{"formula": "AuAl2", "sg": "Fm-3m", "case": "He trapped at a vacancy of Al, He next to 7 Al and 6 Au, including the vacancy's formation, He taken from He gas, removed Al referred to the pure element", "xc": "r2SCAN+rVV10 on rescaled r2SCAN geometries", "remark": "not checked against measurements; a site further from the vacancy may bind it more", "E_sol (no ZPE) [eV]": 3.03, "impurity solution energy after r2SCAN zero-point correction [eV]": 3.11}
{"formula": "gaseous NbPhCl4", "case": "name: tetrachloro(phenyl)niobium", "xc": "ωB97M-V without VV10//ωB97X-D3(BJ)", "remark": "not checked against measurements", "static isotropic electronic polarizability α_iso [Å^3]": 26.6}
{"formula": "N-incorporated SiO2 on the polar surfaces of 4H-SiC", "case": "O atom (bonded to 1 C at 1.43 Å and 1 Si at 1.62 Å with an angle of 135°; 2.6 Å from the defect's centre; 0.6 Å into the amorphous SiO2 from the interface at the C face (000-1) of 4H-SiC) at interstitial H (charge +1; at the interface at the C face (000-1) of 4H-SiC) in a stack", "xc": "HSE06 hybrid DFT", "remark": "one small model of the interface", "IAO atomic charge of oxygen in the electronic ground state [e]": -0.67}
{"formula": "anatase TiO2", "case": "Co_Ti defect, net magnetization 3 μB (q = 0), 4 μB (q = -1), metastable geometry for q = 0", "xc": "HSE06 hybrid DFT", "remark": "the same atoms are lower as another defect; a lower electronic state was found; such values missed their lab check", "Franck–Condon relaxation energy in charge state 0 after a vertical transition from charge state -1 [eV]": 0.97, "Huang–Rhys factor on the q = 0 potential energy surface, starting from the q = -1 structure": 20, "effective mode energy in charge state 0, one-dimensional 0/-1 configuration coordinate [meV]": 41, "Franck–Condon relaxation energy in charge state -1 after a vertical transition from charge state 0 [eV]": 1.12, "Huang–Rhys factor on the q = -1 potential energy surface, starting from the q = 0 structure": 33, "effective mode energy in charge state -1, one-dimensional 0/-1 configuration coordinate [meV]": 28}
{"formula": "Ti diffusion along the Σ3(111)[1-10] symmetric tilt GB in fcc Rh", "xc": "r2SCAN meta-GGA", "remark": "this method missed its lab check", "Q ∥ [1-10] (incl. any defect formation) [eV]": 3.31, "Q ∥ [11-2] (incl. any defect formation) [eV]": 3.31, "activation energy in the easiest direction minus the bulk value [eV]": -0.42, "difference between grain-boundary and bulk activation energies plus segregation energy (lowest-barrier direction) [eV]": -0.51}
{"formula": "diamond-cubic Ge", "sg": "Fd-3m", "case": "interstitial vanadium (V, which isn't a vacancy), at the measured lattice, charge +1, spin 2, about Td symmetry, nucleus: V with 10 Ge at 2.57 to 2.87 Å, part of the defect and with the most spin", "xc": "HSE06 hybrid DFT", "remark": "transition-metal guests' couplings missed their lab check; a mean over unlike nuclei or directions; the orbital term is left out, and may be large", "⁵¹V principal hyperfine parameter Aii closest to zero [MHz]": -69.6, "⁵¹V principal hyperfine parameter Aii of intermediate magnitude [MHz]": -69.6, "⁵¹V HFC tensor eigenvalue with the largest absolute value [MHz]": -69.6, "⁵¹V isotropic HFCC (core polarisation only) [MHz]": -182}
{"formula": "AlH2(N(CH3)2) adsorbed on Al/Cu-terminated η2-CuAl(001) (axes b < c < a)", "xc": "r2SCAN+rVV10//rev-vdW-DF2", "remark": "the same calculation in rev-vdW-DF2 missed its lab check on binding energies", "free energy of adsorption with harmonic vibrational contributions at 200 °C and 10 Pa [eV]": -1.47, "free energy of adsorption with harmonic vibrational contributions at 300 °C and 10 Pa [eV]": -1.19, "free energy of adsorption with harmonic vibrational contributions at 400 °C and 10 Pa [eV]": -0.91}
{"formula": "layered Ruddlesden-Popper perovskite Ba5Hf4O13", "case": "I4/mmm space group, no applied stress, a ≤ b in the frame of the ideal RP cell", "xc": "r2SCAN+rVV10", "remark": "this method missed its lab check", "ω_soft (E ∥ a) [cm^-1]": 114, "soft-mode wavenumber along b [cm^-1]": 114, "soft-mode frequency along the c axis [cm^-1]": 123, "relative weight of the soft mode in the phonon part of the permittivity (E ∥ a)": 0.29, "ratio of the soft-mode dielectric strength to the ionic permittivity along b": 0.29, "Δε_soft/ε_ion along c": 0.26}
{"formula": "(010)-oriented α-MoO3 with 5.4 HF/nm² adsorbed on a previously adsorbate-free surface", "case": "reaction HF(g) → HF(surface, split or whole), 1.29 nm² surface cell", "xc": "RPA@PBEsol//r2SCAN+rVV10", "remark": "not checked against measurements; a rebuilt layer, which a real surface needn't reach; the slab may be too thin", "avg. reaction energy, zero to current coverage [eV]": -0.31}
{"formula": "Co(iPr-DAD)2/purge/SiH4/purge/H2/purge cycle for thermal ALD of CoSi2 on Co/Si-terminated CoSi2(110)", "case": "doses: 10 Pa for 2 s then 100 Pa for 10 s then 100 Pa for 10 s, with 5 s purges, iPr-dad: 1,4-diisopropyl-1,4-diazabutadiene", "xc": "a mean-field microkinetic model on optB88-vdW//rev-vdW-DF2 (worse than guessing on published processes)", "remark": "this model missed its lab check; the model has no sink for the precursor's carbon, so any that stays limits growth; no growth of CoSi2, with solid SiC favoured; that may be false, as this functional puts deposition too far uphill", "net number of Co atoms deposited per unit area per cycle at 400 °C [atoms/nm²]": 0.037, "net number of Si atoms deposited per unit area per cycle at 400 °C [atoms/nm²]": 0.074}
{"formula": "inward transport of silicon atoms at the (111)-oriented iridium surface", "case": "Si at 1.7 atoms/nm², initial state the most stable surface site, final state the most stable site 2.15–4.3 Å beneath the surface", "xc": "RPBE + harmonic transition-state theory on rescaled rev-vdW-DF2 geometries and vibrations", "remark": "not checked against measurements; the saddle leads to a state with a displaced host atom", "base-10 logarithm of the rate constant in s⁻¹ at 200 °C": -34.1, "base-10 logarithm of the rate constant in s⁻¹ at 300 °C": -26.0, "base-10 logarithm of the rate constant in s⁻¹ at 400 °C": -20.3}
{"formula": "zinc blende GaN with Li on 4.17% of the cation sites and P on 4.17% of the cation sites", "case": "stress-free, one quasi-random Ga44Li2P2N48 cell", "xc": "r2SCAN+rVV10", "remark": "not checked against measurements", "E − Ewz [meV per formula unit]": 37.8}
{"formula": "unsupported 8-cation-layer (011) slab cleaved from ferroelectric o-ZrO2 (Pca21)", "case": "polar axis along c, 3 HCl adsorbed on each surface per 38 Å² cell", "xc": "r2SCAN+rVV10", "remark": "not checked against measurements; it may have no barrier to the lower form; only metastable", "d_7,8 (cation layers numbered from the P+ surface) [angstrom]": 1.783}
{"formula": "2H-MoS2", "sg": "P63/mmc", "case": "C_S defect, M_tot = 0 μ_B at q = 0, M_tot = 1 μ_B at q = -1", "xc": "r2SCAN meta-GGA", "remark": "such values missed their lab check", "Franck–Condon relaxation energy in charge state 0 after a vertical transition from charge state -1 [eV]": 0.08, "Huang–Rhys factor on the q = 0 potential energy surface, starting from the q = -1 structure": 2.4, "effective mode energy in charge state 0, one-dimensional 0/-1 configuration coordinate [meV]": 32, "Franck–Condon relaxation energy in charge state -1 after a vertical transition from charge state 0 [eV]": 0.10, "Huang–Rhys factor on the q = -1 potential energy surface, starting from the q = 0 structure": 2.6, "effective mode energy in charge state -1, one-dimensional 0/-1 configuration coordinate [meV]": 37}
{"formula": "amorphous phase of In-Ga-Zn-O with 1:4:1 cation stoichiometry", "case": "O atom (bonded to 1 In and 2 Ga; 3.87 Å from the defect) at an O vacancy (charge 0; the missing O was bonded to 1 In and 2 Ga; nearest metals Ga at 1.8 Å, In at 1.8 Å, Ga at 2.6 Å, Ga at 3.3 Å and Ga at 3.3 Å)", "xc": "r2SCAN meta-GGA", "remark": "such values missed their lab check; a learned potential made the glass", "¹⁷O quadrupolar coupling constant C_Q [MHz]": 5.79, "asymmetry parameter of the nuclear quadrupole interaction": 0.14}
{"formula": "(101)-oriented alpha-cristobalite SiO2 with a silanol number of 4.9 OH/nm2 (all single silanols)", "case": "reaction O-Sn(NMe2)2(OH)* + H2O → O-Sn(NMe2)(OH)2* + HNMe2 (co-reactant's ligand exchange; following O-H* + Sn(NMe2)4 → O-Sn(NMe2)3* + HNMe2 and then O-Sn(NMe2)3* + H2O → O-Sn(NMe2)2(OH)* + HNMe2; the grafted Sn is bonded to one O of the surface), 1.63 nm² supercell", "xc": "transition-state theory on HSE06-D3(BJ)//r2SCAN+rVV10 with a ωB97M-V cluster correction", "remark": "r2SCAN+rVV10 missed its lab check on barriers; the products lie above the transition state", "log10 reaction rate (s⁻¹ per free site, from the gas, 1 Torr, 100 °C)": 4.7, "log10 reaction rate (s⁻¹ per free site, from the gas, 1 Torr, 200 °C)": 3.7, "log10 reaction rate (s⁻¹ per free site, from the gas, 1 Torr, 300 °C)": 3.1, "log10 reaction rate (s⁻¹ per free site, from the gas, 1 Torr, 400 °C)": 2.7, "log10 surface reaction rate constant (s⁻¹, from the adsorbed state, 100 °C)": 7.0, "log10 surface reaction rate constant (s⁻¹, from the adsorbed state, 200 °C)": 8.0}
{"formula": "Os", "sg": "P63/mmc", "case": "Mg_Os defect", "xc": "r2SCAN meta-GGA", "net Bader charge of magnesium [e]": 1.62, "magnetic moment on the Mg atom [μ_B]": 0, "V_rel [Å^3]": 1.7, "shortest Mg-Os interatomic distance [angstrom]": 2.72}
{"formula": "protolytic elimination of HCl from MoCl4F + HF to form MoCl3F2 in the gas phase", "xc": "ωB97M-V//ωB97X-D3(BJ)", "remark": "this method missed its lab check on transition metals' reaction enthalpies", "ΔrH(298 K) [kJ mol⁻¹]": -14.1, "reaction Gibbs energy ΔrG at 100 °C and 1 bar [kJ mol⁻¹]": -15.1, "reaction Gibbs energy ΔrG at 200 °C and 1 bar [kJ mol⁻¹]": -15.4, "reaction Gibbs energy ΔrG at 300 °C and 1 bar [kJ mol⁻¹]": -15.7, "reaction Gibbs energy ΔrG at 400 °C and 1 bar [kJ mol⁻¹]": -16.0}
{"formula": "silicon adatom on a (001)-oriented, Si-terminated surface of MnP-structure PdSi", "case": "without reconstruction, thermodynamically most stable termination", "xc": "r2SCAN meta-GGA", "remark": "not checked against measurements; its lowest form is Si vacancy plus 2 × Si adatom; a lower path may exist; a lower form of the defect may exist; may depend on the cell's size; this ideal face wouldn't be stable in equilibrium", "magnitude of the imaginary frequency at the saddle point, across [010] [THz]": 2.5}
{"formula": "hydrogen-passivated Si0.5Ge0.5(100)-2×1 surface with a single H bonded to every dimer atom", "case": "etch step (*Ge)2(*SiH)Ge• + COF2(g) → (*Ge)2(*SiH)GeF + COF(g) (the dangling bond taking F from COF2), 1.22 nm² surface cell", "xc": "r2SCAN+rVV10", "remark": "not checked against measurements; one random arrangement of the alloy", "adsorption energy E_ads before reaction (negative = exothermic) [eV]": -0.23, "ΔE_rxn with reactants and products at infinite separation [eV]": 0.44, "final-state energy relative to the separated reactants (products still adsorbed) [eV]": 0.14, "E_des of the gaseous product [eV]": 0.31}
{"formula": "gas-phase dissociative ionization e⁻ + Co(MeCp)(C4H6) → Co(C4H6)⁺ + MeCp + 2 e⁻", "case": "ligand: butadiene", "xc": "PBE0-D3(BJ)//ωB97X-D3(BJ)", "remark": "not checked against measurements", "0 K thermochemical threshold energy [eV]": 10.02}
{"formula": "Ru(0001)-(2×2) with 0.25 ML of O in hcp sites", "case": "Si atom (bonded to 3 O and C) of intact adsorbed (3-aminopropyl)triethoxysilane, surface concentration Γ = 0.57 nm⁻²", "xc": "r2SCAN ΔSCF on r2SCAN+rVV10 geometries", "remark": "not checked against measurements", "core-level Si 2p3/2 binding-energy shift (relative to Si bonded to 3 O and C in gaseous APTES, after adding the adsorbate-free surface's work function) [eV]": 0.77, "initial-state part of the Si 2p3/2 shift (relative to Si bonded to 3 O and C in gaseous APTES, after adding the adsorbate-free surface's work function) [eV]": 2.39, "final-state (screening) part of the Si 2p3/2 shift (relative to Si bonded to 3 O and C in gaseous APTES, after adding the adsorbate-free surface's work function) [eV]": -1.62}
{"formula": "clean (-111)-oriented monoclinic HfO2 surface", "case": "C atom (bonded to H, O and 2 C) of intact adsorbed AlMe2(OiPr), surface concentration Γ = 0.76 nm⁻²", "xc": "r2SCAN ΔSCF on r2SCAN+rVV10 geometries", "remark": "not checked against measurements", "ΔBE(C 1s) vs. C bonded to H, O and 2 C in AlMe2(OiPr)(g) [eV]": -0.06, "initial-state part of the C 1s shift (relative to C bonded to H, O and 2 C in gaseous AlMe2(OiPr)) [eV]": 1.22, "screening contribution to the C 1s CLS vs. C bonded to H, O and 2 C in gas-phase Me2AlOiPr [eV]": -1.28}
{"formula": "otherwise adsorbate-free AlN(10-10)", "case": "reaction OH* → O* + H* (decomposition of an adsorbed fragment; the group's H moves to a surface N atom that is three or more bonds from its site, and its O atom bonds to a surface Al atom that is two bonds from its site) at two bonded surface atoms (Al-OH and N-H), 1.23 nm² supercell", "xc": "RPBE//r2SCAN+rVV10", "remark": "not checked against measurements", "ΔE_rxn (product minus reactant energy) [eV]": 0.15}
{"formula": "otherwise clean 2×1-reconstructed Si(001) under an in-plane strain of +3.0%", "case": "reaction SiH3* → SiH2* + H* (decomposition of an adsorbed fragment; the group's H moves to a surface Si atom that is two bonds from its site) at the two atoms of one dimer (Si-SiH3 and Si-H), 2.51 nm² surface cell", "xc": "r2SCAN+rVV10", "remark": "a bare dimer is flat rather than buckled in some state; its electronic state is in doubt; on this stretched face a flat dimer may be lower", "length of the newly formed H-Si bond in the product [angstrom]": 1.49}
{"formula": "an O vacancy near the interface of orthorhombic HfO2(100) on amorphous SiO2", "case": "1.8 Å into the orthorhombic HfO2 from interface 2, at a site bonded to 3 Hf", "xc": "HSE06 hybrid DFT", "remark": "one site in one model; a metastable level; not converged with the cell's size; this method missed its lab check", "vertical charge transition level (0 → -1, at the charge-0 geometry) above the valence band edge of orthorhombic HfO2 [eV]": 6.10, "energy gained by relaxing the defect in charge state -1 from the geometry of charge state 0 [eV]": 0.90, "vertical charge transition level (-1 → 0, at the charge--1 geometry) above the valence band edge of orthorhombic HfO2 [eV]": 4.09, "energy gained by relaxing the defect in charge state 0 from the geometry of charge state -1 [eV]": 1.11, "ΔQ between the relaxed geometries of charge states 0 and -1 [amu^½ Å]": 4.0}
{"formula": "vacancy-compensated 12.5 cation% La-doped HfO2 in the polar Pca21 structure (3.12% of O sites vacant, layer-by-layer dopant filling of adjoining cation planes stacked along a)", "case": "Hf28La4O62 supercell, zero stress", "xc": "r2SCAN+rVV10", "average Born effective charge of La [e]": 4.27, "average Born effective charge of Hf [e]": 5.16, "average Born effective charge of O [e]": -2.61}
{"formula": "gas-phase dissociative electron attachment e⁻ + SiF3(iPr-amd) → SiF3 + iPr-amd⁻", "case": "iPr-amd: N,N'-diisopropylacetamidinato", "xc": "PBE0-D3(BJ)//ωB97X-D3(BJ)", "remark": "not checked against measurements", "0 K thermochemical threshold energy [eV]": 2.86}
{"formula": "polar orthorhombic (Pca21) ZrO2 with Zn on 3.12% of the cation sites and compensating vacancies on 1.56% of the O sites", "case": "clamped to the polar phase's (001) plane at +2% biaxial strain, in its own lowest orientation, one quasi-random Zr31ZnO63 cell", "xc": "DFT (PBEsol)", "remark": "not checked against measurements", "smallest pseudocubic lattice constant [angstrom]": 4.990, "intermediate axis length of the pseudocubic unit cell [angstrom]": 5.150, "long-axis lattice parameter of the pseudocubic cell [angstrom]": 5.356}
{"formula": "amorphous In-Ga-Zn oxide (In:Ga:Zn = 1:3:2)", "case": "O atom (bonded to 2 Ga and 1 Zn; 3.09 Å from the defect) at an O vacancy (charge 0; the missing O was bonded to 2 Ga and 1 Zn; nearest metals Ga at 1.5 Å, Ga at 1.6 Å, Zn at 1.9 Å, Ga at 3.5 Å and Zn at 3.5 Å)", "xc": "HSE06 on r2SCAN geometries", "remark": "such values missed their lab check; a learned potential made the glass", "¹⁷O quadrupolar coupling constant C_Q [MHz]": 4.84}
{"formula": "α-quartz GeO2", "case": "N_O–Y_Ge, most stable geometry for each charge state", "xc": "DD-r2SCAN", "remark": "not checked against measurements", "relaxation volume ΔV_rel of the 0 charge state [Å^3]": 22.4}
{"formula": "zinc-blende ZnS", "sg": "F-43m", "case": "Ga on Zn's site", "xc": "DD-RSH-CAM", "d_min(Ga–S), q = -1 [angstrom]": 2.46, "off-centre displacement of the Ga atom at charge -1 [angstrom]": 1.35}